First-principles data

Calculations on ZrGe3O8 (space group C2/m) with DFT (PBEsol) yield a hole effective mass m_h* harmonically averaged over directions of 1.522 mₑ.
With hybrid DFT (HSE06), we obtain for rhombohedral boron nitride (at a pressure of 1.5 GPa) (remark: doubtful) a hole effective mass m_h* harmonically averaged over directions of 0.867 mₑ.
Calculations on Si3Ge4 (space group C2/m) (at a pressure of 4 GPa) with GFN1-xTB (tight binding) (remark: doubtful: the gap is so narrow that the bands may be inverted) yield a hole effective mass m_h* harmonically averaged over directions of 0.177 mₑ.
Calculations on ordered Mg0.4Zn0.6S0.4Se0.6 (space group Imm2) (biaxial ε_∥ = +1%, (010) plane) with DFT (PBEsol) yield a hole effective mass m_h* harmonically averaged over directions of 0.420 mₑ, a ΔE vs. the undeformed cell of 1.538 meV atom⁻¹ and an average in-plane stress (tensile positive) of 1.096 GPa.
Calculations on C4H10Cl2N10Zn (space group C2/c) (biaxial ε_∥ = +3.6%, (001) plane) with rVV10 (remark: doubtful) yield a hole effective mass m_h* harmonically averaged over directions of 7.520 mₑ.
With mTASK, we obtain for ordered In0.6Al0.4As0.8Sb0.2 (space group R3m) a hole effective mass m_h* harmonically averaged over directions of 0.190 mₑ.
Calculations on MgSbAlTe4 (space group I-4) with DFT (r2SCAN) yield a hole effective mass m_h* harmonically averaged over directions of 0.386 mₑ.
Calculations on NaYIn2Br6 (space group R3) with hybrid DFT (HSE06) (remark: doubtful) yield a hole effective mass m_h* harmonically averaged over directions of 4.809 mₑ.
With DFT (PBEsol), we obtain for IrAsTe (space group Pca21) (-2.25% [010] uniaxial strain) a hole effective mass m_h* harmonically averaged over directions of 0.328 mₑ, an optical transition energy (median) of 3.399 eV, a ΔE vs. the undeformed cell of 9.387 meV atom⁻¹ and an applied uniaxial stress (σ > 0 for tension) of -6.868 GPa.
With GLLB-SC, we obtain for 1T-platinum disulfide (space group P-3m1) (biaxial ε_∥ = +3%, (10-10) plane) a hole effective mass m_h* harmonically averaged over directions of 0.581 mₑ.
Calculations on ordered In0.5Ga0.25Al0.25N (space group Imm2) with PBEsol+D3 yield a hole effective mass m_h* harmonically averaged over directions of 0.691 mₑ.
Calculations on GdSb2O4Cl (space group P4/mmm) with DFT (PBEsol) yield a hole effective mass m_h* harmonically averaged over directions of 0.756 mₑ.
With DFT (r2SCAN), we obtain for LiAgIn2Se4 (space group I-4) (biaxial ε_∥ = +1%, (100) plane) a hole effective mass m_h* harmonically averaged over directions of 0.395 mₑ, a ΔE vs. the undeformed cell of 0.688 meV atom⁻¹ and an average in-plane stress (tensile positive) of 0.399 GPa.
Calculations on Lu2Ni2O7 (space group Fd-3m) with mBJ yield a hole effective mass m_h* harmonically averaged over directions of 1.275 mₑ.
Calculations on Ca2LaAuSe4 (space group Cmmm) with hybrid DFT (HSE06) (remark: doubtful) yield a hole effective mass m_h* harmonically averaged over directions of 0.330 mₑ.
With BEEF-vdW, we obtain for ordered Hg0.375Cd0.625S0.875Se0.125 (space group P3m1) (fixed Hg3Zn5S7Se cell) a hole effective mass m_h* harmonically averaged over directions of 0.242 mₑ.
Calculations on cuprite cuprous oxide with PBEsol+D3 yield a hole effective mass m_h* harmonically averaged over directions of 0.811 mₑ. In the lab, it shows a hole mass of 0.7 m_e.
Calculations on In2Al5P6As (space group R3m) (+1.5% equibiaxial strain in (11-20), other strain components zero) with DFT (r2SCAN) yield a hole effective mass m_h* harmonically averaged over directions of 0.354 mₑ, a ΔE vs. the undeformed cell of 5.969 meV atom⁻¹ and an average in-plane stress (tensile positive) of 2.802 GPa.
Calculations on SrGeH6 (space group Fm-3m) with r2SCAN-L (remark: doubtful) yield a hole effective mass m_h* harmonically averaged over directions of 0.947 mₑ.
Calculations on Ag2SiS3 (space group P21/c) (+3% [010] uniaxial strain) with DFT (r2SCAN) yield a hole effective mass m_h* harmonically averaged over directions of 2.008 mₑ, a ΔE vs. the undeformed cell of 2.130 meV atom⁻¹ and an applied uniaxial stress (σ > 0 for tension) of 1.054 GPa.
Calculations on cotunnite (PbCl2) (space group Pnma) (+2.25% shear strain between [010] and [100]) with DFT (PBEsol) yield a hole effective mass m_h* harmonically averaged over directions of 1.605 mₑ, a ΔE vs. the undeformed cell of 0.897 meV atom⁻¹ and a τ_shear of 0.498 GPa.
Calculations on SO3 (space group P21/c) (+1% uniaxial strain along [001]) with r2SCAN+D3(BJ) yield a hole effective mass m_h* harmonically averaged over directions of 3.639 mₑ, a ΔE vs. the undeformed cell of -0.145 meV atom⁻¹ and an applied uniaxial stress (σ > 0 for tension) of 0.227 GPa.
With rSCAN, we obtain for ordered Hf0.75Ti0.25S2 (space group R-3m) a hole effective mass m_h* harmonically averaged over directions of 0.724 mₑ.
With SOGGA11, we obtain for C4H4O2 (space group P21) (at 0.5 GPa) (remark: doubtful) a hole effective mass m_h* harmonically averaged over directions of 3.681 mₑ.